Simulation summary

According to r2SCAN+D4, K$_{2}$CsI$_{2}$Br in Cmmm has a ΔE$_{mix}$ vs. I4/mmm CsK$_{2}$Br$_{3}$ and I4/mmm CsK$_{2}$I$_{3}$ of 21.45 meV per atom.